wurtzite AlN:Mg,Hf (12.5 cation% Mg, 12.5 cation% Hf, dopants filling adjacent basal cation planes sequentially) (homogeneous ferroelectric switching via the layered hexagonal (h-BN-like) state, Al$_{36}$Mg$_{6}$Hf$_{6}$N$_{48}$ supercell, zero external stress) was studied in DFT (PBEsol) (remark: the same calculation in r2SCAN+rVV10 missed its lab check; real films switch at far lower fields), where its E$_{c}$ (intrinsic, max. path slope, forward) equals 22.2 MV/cm and its intrinsic E$_{c}$ from the steepest slope of the path (backward) equals 22.2 MV/cm.
polar orthorhombic (Pca21) HfO$_{2}$ with Ba on 3.12% of the cation sites and Ta on 6.25% of the cation sites (stress-free cell, one SQS of composition Hf$_{29}$Ta$_{2}$BaO$_{64}$, uniform +P to -P reversal, polar ↔ spacer layers) was studied in r2SCAN meta-GGA (remark: the same calculation in r2SCAN+rVV10 missed its lab check; real films switch at far lower fields), where its E$_{c}$ (intrinsic, max. path slope, forward) equals 10.8 MV/cm and its intrinsic E$_{c}$ from the steepest slope of the path (backward) equals 14.3 MV/cm.
Within r2SCAN+rVV10, wurtzite Al0.75Sc0.25N with Si on 6.25% of the cation sites and compensating vacancies on 2.08% of the cation sites ((0001) film at +3% biaxial strain, one quasi-random Al32Sc12Si3N48 cell, uniform polarization reversal through the layered hexagonal structure) (remark: this method missed its lab check; real films switch at far lower fields) is found to have an E$_{c}$ (intrinsic, max. path slope, forward) of 14.6 MV/cm and an intrinsic E$_{c}$ from the steepest slope of the path (backward) of 15.1 MV/cm.
Within DFT (PBEsol), polar orthorhombic (Pca21) Hf0.5Zr0.5O2 with Mg on 3.12% of the cation sites and compensating vacancies on 1.56% of the O sites ((001) film at +1% biaxial strain, one quasi-random Zr16Hf15MgO63 cell, uniform polarization reversal with the polar and spacer layers swapping roles) (remark: the same calculation in r2SCAN+rVV10 missed its lab check; real films switch at far lower fields) is found to have an E$_{c}$ (intrinsic, max. path slope, forward) of 25.7 MV/cm and an intrinsic E$_{c}$ from the steepest slope of the path (backward) of 30.3 MV/cm.
AlN (wurtzite), Fe content 4.17% of cation sites (fully relaxed, one Al$_{46}$Fe$_{2}$N$_{48}$ SQS, uniform switching through the layered hexagonal (P6_3/mmc) structure) was studied in r2SCAN+rVV10 (remark: this method missed its lab check; real films switch at far lower fields), where its E$_{c}$ (intrinsic, max. path slope, forward) equals 31.3 MV/cm and its intrinsic E$_{c}$ from the steepest slope of the path (backward) equals 31.3 MV/cm.
polar Pca2₁ Hf$_{0.75}$Zr$_{0.25}$O$_{2}$ containing Ga on 6.25% of cation sites together with compensating O-site vacancies on 1.56% of O sites (zero stress, single Hf$_{23}$Zr$_{7}$Ga$_{2}$O$_{63}$ SQS, homogeneous polarization switching via the tetragonal phase) was studied in r2SCAN+rVV10 (remark: this method missed its lab check; the tetragonal structure is distorted; real films switch at far lower fields), where its E$_{c}$ (intrinsic, max. path slope, forward) equals 10.0 MV/cm and its intrinsic E$_{c}$ from the steepest slope of the path (backward) equals 7.2 MV/cm.
Within DFT-LDA, polar orthorhombic (Pca21) Hf$_{0.5}$Zr$_{0.5}$O$_{2}$ with Sn on 6.25% of the cation sites ((001) epitaxial film, biaxial strain of -2%, alloy modelled by one Hf$_{15}$Zr$_{15}$Sn$_{2}$O$_{64}$ SQS, spatially uniform switching via a tetragonal structure) (remark: the same calculation in r2SCAN+rVV10 missed its lab check; real films switch at far lower fields) is found to have an E$_{c}$ (intrinsic, max. path slope, forward) of 14.7 MV/cm and an intrinsic E$_{c}$ from the steepest slope of the path (backward) of 15.2 MV/cm.
Within DFT (PBEsol), Sr and Hf co-doped wurtzite GaN (4.17% and 4.17% of cation sites, respectively) (fully relaxed, one Ga$_{44}$Sr$_{2}$Hf$_{2}$N$_{48}$ SQS, uniform switching through the layered hexagonal (P6_3/mmc) structure) (remark: the same calculation in r2SCAN+rVV10 missed its lab check; real films switch at far lower fields) is found to have an E$_{c}$ (intrinsic, max. path slope, forward) of 35.3 MV/cm and an intrinsic E$_{c}$ from the steepest slope of the path (backward) of 34.3 MV/cm.